First-principles data

compound & symmetry & method & result \\
\hline
Yb-Zn compound Yb3Zn11 & No. 71 & r²SCAN & unscreened plasma energy of free electrons 3.82 eV; least unscreened plasma energy over polarisations 3.46 eV; lowest plasmon 12.72 eV; plasmonic quality −ε1/ε2 at 633 nm 0.72; sunlight absorbed by an opaque piece 31 %; daylight through a 10 nm film 23 % \\
Y-Fe-Zn compound YFe4Zn & No. 216 & r²SCAN & unscreened plasma energy of free electrons 3.46 eV; lowest plasmon 10.52 eV; plasmonic quality −ε1/ε2 at 633 nm 0.21; sunlight absorbed by an opaque piece 38 %; daylight through a 10 nm film 24 %; mean interband ε2 from 800 to 2500 nm 51 \\
La3Ag4Sn2 & C2/m & r²SCAN & unscreened plasma energy of free electrons 2.28 eV; least unscreened plasma energy over polarisations 1.42 eV; lowest plasmon 11.60 eV; plasmonic quality −ε1/ε2 at 633 nm 0.06; sunlight absorbed by an opaque piece 47 %; daylight through a 10 nm film 30 % \\
cobalt gallium tin telluride (CoGaSn2Te) & No. 123 & r²SCAN & unscreened plasma energy of free electrons 1.66 eV; least unscreened plasma energy over polarisations 1.49 eV; lowest plasmon 15.04 eV; sunlight absorbed by an opaque piece 44 %; daylight through a 10 nm film 9 %; width of hyperbolic range 0.00 eV \\
Pd-Ag-Zn compound Pd8AgZn2 & No. 12 & r²SCAN & unscreened plasma energy of free electrons 4.07 eV; least unscreened plasma energy over polarisations 3.62 eV; plasmonic quality −ε1/ε2 at 633 nm 0.52; sunlight absorbed by an opaque piece 33 %; daylight through a 10 nm film 26 %; width of hyperbolic range 0.00 eV \\
Mg-Pt-Ga compound Mg5Pt4Ga & No. 123 & r²SCAN & unscreened plasma energy of free electrons 6.56 eV; least unscreened plasma energy over polarisations 6.18 eV; lowest plasmon 15.06 eV; plasmonic quality −ε1/ε2 at 633 nm 1.3; sunlight absorbed by an opaque piece 22 %; daylight through a 10 nm film 27 % \\
Mg-Rh-Ga compound Mg4Rh5Ga & No. 123 & r²SCAN & unscreened plasma energy of free electrons 6.12 eV; least unscreened plasma energy over polarisations 4.98 eV; lowest plasmon 16.15 eV; plasmonic quality −ε1/ε2 at 633 nm 0.34; sunlight absorbed by an opaque piece 35 %; daylight through a 10 nm film 33 % \\
Sr-Ir-In compound Sr2IrIn & No. 38 & r²SCAN & unscreened plasma energy of free electrons 3.03 eV; least unscreened plasma energy over polarisations 2.10 eV; lowest plasmon 6.31 eV; plasmonic quality −ε1/ε2 at 633 nm 0.11; sunlight absorbed by an opaque piece 47 %; daylight through a 10 nm film 36 % \\
Ca2Pt6Ge & C2/m & r²SCAN & unscreened plasma energy of free electrons 3.59 eV; least unscreened plasma energy over polarisations 2.70 eV; lowest plasmon 12.46 eV; plasmonic quality −ε1/ε2 at 633 nm 0.39; sunlight absorbed by an opaque piece 38 %; daylight through a 10 nm film 25 % \\
nickel copper germanide (NiCu5Ge2) & No. 55 & r²SCAN & unscreened plasma energy of free electrons 6.43 eV; least unscreened plasma energy over polarisations 6.08 eV; lowest plasmon 17.25 eV; plasmonic quality −ε1/ε2 at 633 nm 1.0; sunlight absorbed by an opaque piece 28 %; daylight through a 10 nm film 36 % \\
Zr-Nb-Al compound ZrNbAl2 & No. 62 & r²SCAN & unscreened plasma energy of free electrons 3.06 eV; least unscreened plasma energy over polarisations 2.30 eV; lowest plasmon 16.96 eV; sunlight absorbed by an opaque piece 44 %; daylight through a 10 nm film 24 %; width of hyperbolic range 0.00 eV \\
Ba-Pt-Ga compound Ba2PtGa5 & No. 63 & r²SCAN & unscreened plasma energy of free electrons 2.79 eV; least unscreened plasma energy over polarisations 1.95 eV; lowest plasmon 11.99 eV; plasmonic quality −ε1/ε2 at 633 nm 0.05; sunlight absorbed by an opaque piece 41 %; daylight through a 10 nm film 26 % \\
Ba-Mg-Ag-In compound BaMgAg4In2 & No. 166 & r²SCAN & unscreened plasma energy of free electrons 5.11 eV; least unscreened plasma energy over polarisations 3.05 eV; lowest plasmon 7.74 eV; plasmonic quality −ε1/ε2 at 633 nm 0.78; sunlight absorbed by an opaque piece 31 %; daylight through a 10 nm film 33 % \\
Y2AuZn4Al3 & P-4m2 & r²SCAN & unscreened plasma energy of free electrons 5.20 eV; least unscreened plasma energy over polarisations 5.06 eV; lowest plasmon 13.36 eV; plasmonic quality −ε1/ε2 at 633 nm 0.04; sunlight absorbed by an opaque piece 39 %; daylight through a 10 nm film 26 % \\
strontium platinum copper germanide (Sr2Pt4CuGe3) & No. 115 & r²SCAN & unscreened plasma energy of free electrons 4.53 eV; least unscreened plasma energy over polarisations 3.42 eV; lowest plasmon 13.94 eV; plasmonic quality −ε1/ε2 at 633 nm 0.56; sunlight absorbed by an opaque piece 39 %; daylight through a 10 nm film 38 % \\
Ti-Mn-Co compound TiMnCo & No. 74 & r²SCAN & unscreened plasma energy of free electrons 3.39 eV; least unscreened plasma energy over polarisations 3.11 eV; lowest plasmon 9.38 eV; plasmonic quality −ε1/ε2 at 633 nm 0.02; sunlight absorbed by an opaque piece 40 %; daylight through a 10 nm film 17 % \\
Cu2At3 & No. 44 & r²SCAN+rVV10 & unscreened plasma energy of free electrons 2.76 eV; least unscreened plasma energy over polarisations 2.69 eV; lowest plasmon 1.47 eV; width of clear window above plasmon 1.83 eV; sunlight absorbed by an opaque piece 69 %; daylight through a 10 nm film 92 % \\
rubidium zinc fluoride (RbZn2F6) & No. 162 & r²SCAN & unscreened plasma energy of free electrons 0.35 eV; least unscreened plasma energy over polarisations 0.07 eV; lowest plasmon 0.80 eV; width of clear window above plasmon 0.34 eV; sunlight absorbed by an opaque piece 82 %; daylight through a 10 nm film 81 % \\
La-Zn compound LaZn3 & No. 63 & r²SCAN & unscreened plasma energy of free electrons 3.64 eV; least unscreened plasma energy over polarisations 3.36 eV; lowest plasmon 12.45 eV; plasmonic quality −ε1/ε2 at 633 nm 0.16; sunlight absorbed by an opaque piece 37 %; daylight through a 10 nm film 17 % \\
magnesium zinc silicide (MgZnSi) & No. 62 & r²SCAN & unscreened plasma energy of free electrons 3.28 eV; least unscreened plasma energy over polarisations 2.94 eV; lowest plasmon 14.86 eV; sunlight absorbed by an opaque piece 46 %; daylight through a 10 nm film 10 %; width of hyperbolic range 0.00 eV \\
Pd3PtIn4 & R3 & r²SCAN & unscreened plasma energy of free electrons 4.83 eV; least unscreened plasma energy over polarisations 4.72 eV; lowest plasmon 11.69 eV; plasmonic quality −ε1/ε2 at 633 nm 0.28; sunlight absorbed by an opaque piece 38 %; daylight through a 10 nm film 22 % \\
Na2Li5Sn4 & R-3m & r²SCAN & unscreened plasma energy of free electrons 2.89 eV; least unscreened plasma energy over polarisations 0.78 eV; lowest plasmon 11.49 eV; sunlight absorbed by an opaque piece 54 %; daylight through a 10 nm film 35 %; width of hyperbolic range 0.14 eV \\
Sc-Zr-Pt compound ScZrPt6 & No. 123 & r²SCAN & unscreened plasma energy of free electrons 3.81 eV; least unscreened plasma energy over polarisations 3.69 eV; lowest plasmon 12.47 eV; sunlight absorbed by an opaque piece 44 %; daylight through a 10 nm film 13 %; width of hyperbolic range 0.00 eV \\
barium aluminum germanide (BaAl2Ge2) & No. 139 & r²SCAN & unscreened plasma energy of free electrons 6.30 eV; least unscreened plasma energy over polarisations 1.86 eV; lowest plasmon 12.60 eV; sunlight absorbed by an opaque piece 38 %; daylight through a 10 nm film 23 %; width of hyperbolic range 0.90 eV \\
RuAl4 & Cm & r²SCAN & unscreened plasma energy of free electrons 2.93 eV; least unscreened plasma energy over polarisations 2.69 eV; lowest plasmon 18.54 eV; sunlight absorbed by an opaque piece 47 %; daylight through a 10 nm film 21 %; width of hyperbolic range 0.00 eV \\
silver scandium sulfide (AgSc6S4) & No. 63 & r²SCAN & unscreened plasma energy of free electrons 2.64 eV; least unscreened plasma energy over polarisations 1.85 eV; lowest plasmon 12.35 eV; plasmonic quality −ε1/ε2 at 633 nm 0.46; sunlight absorbed by an opaque piece 45 %; daylight through a 10 nm film 47 % \\
platinum vanadium sulfide (PtVS2) & No. 194 & r²SCAN & unscreened plasma energy of free electrons 3.72 eV; least unscreened plasma energy over polarisations 1.51 eV; lowest plasmon 23.31 eV; sunlight absorbed by an opaque piece 53 %; daylight through a 10 nm film 34 %; width of hyperbolic range 0.00 eV \\
platinum tin antimonide (Pt6SnSb) & No. 123 & r²SCAN & unscreened plasma energy of free electrons 3.02 eV; least unscreened plasma energy over polarisations 2.57 eV; lowest plasmon 22.23 eV; sunlight absorbed by an opaque piece 46 %; daylight through a 10 nm film 10 %; width of hyperbolic range 0.00 eV \\
Mn-Ni-Cu-Ga compound MnNiCuGa & No. 216 & r²SCAN & unscreened plasma energy of free electrons 6.38 eV; lowest plasmon 14.89 eV; plasmonic quality −ε1/ε2 at 633 nm 0.21; sunlight absorbed by an opaque piece 41 %; daylight through a 10 nm film 37 %; mean interband ε2 from 800 to 2500 nm 11 \\
Ac-Mg-Ga compound Ac2MgGa7 & No. 115 & r²SCAN & unscreened plasma energy of free electrons 4.16 eV; least unscreened plasma energy over polarisations 2.66 eV; lowest plasmon 12.97 eV; plasmonic quality −ε1/ε2 at 633 nm 0.10; sunlight absorbed by an opaque piece 36 %; daylight through a 10 nm film 15 % \\
La-Mg-Pd compound LaMgPd & No. 51 & r²SCAN & unscreened plasma energy of free electrons 2.69 eV; least unscreened plasma energy over polarisations 2.39 eV; lowest plasmon 10.71 eV; plasmonic quality −ε1/ε2 at 633 nm 0.47; sunlight absorbed by an opaque piece 39 %; daylight through a 10 nm film 34 % \\
Ta-Nb-Au compound Ta2NbAu & No. 65 & r²SCAN & unscreened plasma energy of free electrons 5.53 eV; least unscreened plasma energy over polarisations 4.22 eV; lowest plasmon 15.54 eV; plasmonic quality −ε1/ε2 at 633 nm 0.54; sunlight absorbed by an opaque piece 34 %; daylight through a 10 nm film 24 % \\